Simulation summary

| crystal | space group | case | functional | remark | conduction band minimum below the vacuum level [eV] | lab value |
|---|---|---|---|---|---|---|
| (100)-oriented Sr2CN2Cl2 surface | C2/m, monoclinic | film 4.8 angstroms in thickness | DFT (PBEsol) | - | 1.66 | - |
| ordered MoS0.5Se1.5 | Pmn2_1, orthorhombic | 2D form, 1L | rev-vdW-DF2 | doubtful | 4.29 | - |
| (010)-oriented ordered Sc0.5Al0.5N surface | Pmmn, orthorhombic | film 4.4 angstroms in thickness | r2SCAN meta-GGA | - | 2.03 | - |
| (010)-oriented monoclinic hafnium dioxide surface | P2_1/c, monoclinic | film 5.2 angstroms in thickness | DFT (PBE) | - | 1.99 | HfO2 (phase not stated): electron affinity 2.5 eV |
| Sn2AsBr | Pmn2_1, orthorhombic | 2D form, 2L | DFT-LDA | - | 4.75 | - |
| (11-20)-oriented InGaAsSb surface | R3m, rhombohedral | film 8.5 angstroms in thickness | DFT-LDA | - | 4.17 | - |
| Sb2Se2Te | - | 2D form | DFT (PBE) | - | 4.76 | - |
| AsSbI6 | R3, rhombohedral | 2D form, 2L | HSE06@PBE | - | 3.73 | - |
| Sb2S2BrI | - | 2D form | DFT (PBEsol) | - | 3.90 | - |
| ZnGa2P2I2 | - | 2D form | HSEsol | doubtful | 3.50 | - |
| (11-20)-oriented Cd2MgS3 surface | P3m1, trigonal | film 6.1 angstroms in thickness | DFT (PBEsol) | - | 3.85 | - |
| (11-20)-oriented Ga3PAs2 surface | P3m1, trigonal | film 3.9 angstroms in thickness | r2SCAN+D3(BJ) | - | 3.63 | - |
| ilmenite-type ZnGeO3 | R-3 | (11-20) surface, 7.6 Å film | DFT (PBE) | - | 5.50 | - |
| rhombohedral Al4C3 | R-3m | (11-20) surface, 6.7 Å film | HSE06+D3(BJ) | - | 3.02 | - |
| ordered HfS1.5Se0.5 | - | neutral hafnium vacancy (next to 5 S and 1 Se) in a sheet, 36-atom host supercell | r2SCAN meta-GGA | doubtful | 4.94 | - |
| (11-20)-oriented ordered Cd0.5Hg0.5Se surface | P3m1, trigonal | film 8.7 angstroms in thickness | DFT (PBEsol) | - | 4.53 | - |
| GeSb2SeTe3 | - | sheet, under +1% of biaxial strain in its plane | DFT (PBE) | doubtful | 3.84 | - |
| (100)-oriented ordered Sn0.5Si0.5O2 surface | I-4, tetragonal | film 7.9 angstroms in thickness | DFT (PBE) | - | 5.36 | - |
| silver copper sulfide (AgCuS) | Cmcm, orthorhombic | (100) face, film 3.9 angstroms in thickness | vdW-DF-C09 | - | 2.80 | - |
| (010)-oriented KAgO2 surface | P2_1/c, monoclinic | film 5.6 angstroms in thickness | HSE06@PBE | doubtful: the step to a band edge, which was taken from another method's bands, may not hold here | 4.21 | - |
| ordered AlTe0.5Se0.5 | R3m, rhombohedral | 2D form, 3L | PBE+D3(BJ) | doubtful | 3.77 | - |
| orthorhombic antimony(III) selenide | Pnma, orthorhombic | 2D form, 1L | PBEsol+D3 | - | 4.28 | Sb2Se3 (Pnma): electron affinity 4.15 eV |
| (101)-oriented tetragonal cuprous mercuric iodide surface | - | film 11.1 angstroms in thickness | DFT (PBE) | - | 4.30 | - |
| (001)-oriented ε-iron monosilicide surface | - | film 4.5 angstroms in thickness | DFT (PBE) | doubtful | 4.59 | - |
| (100)-oriented In3AsSb2 surface | I-4m2, tetragonal | film 4.6 angstroms in thickness | HSE03 | - | 3.80 | - |
| 4H-tin(IV) selenide | - | 2D form, 1L | DFT (PBE) | - | 5.18 | SnSe2 (P-3m1): electron affinity 5.18 eV (n-type) |
| (0001)-oriented corundum-type indium sesquioxide surface | R-3c, rhombohedral | film 12.3 angstroms in thickness | rev-vdW-DF2 | - | 5.35 | In2O3 (Ia-3): electron affinity 4.5 eV |
| (001)-oriented rock-salt cesium iodide surface | - | film 7.6 angstroms in thickness | HSE06@PBE | - | 1.24 | CsI (Pm-3m): electron affinity 0.1 eV |
| (100)-oriented PbFCl-type lanthanum oxychloride surface | - | film 10.2 angstroms in thickness | DFT (PBEsol) | - | 1.52 | - |
| Cu4TiS4 | I-42m | (001) surface, 5.2 Å film | WC | - | 4.33 | - |
| silicon dioxide (SiO2) | - | thin (0001)-oriented layer, ca. 7 Å thick, outermost oxygen exchanged for sulfur | DFT (PBE) | - | 4.31 | - |
| (100)-oriented MgScSe2I surface | I-4m2, tetragonal | film 4.3 angstroms in thickness | rev-vdW-DF2 | - | 3.62 | - |